Cd3HgSTe3 [P3m1], -0.5% uniaxial strain along [11-20] by PBEsol => strain energy E_s 0.062 meV/atom, uniaxial normal stress (compression negative) -0.145 GPa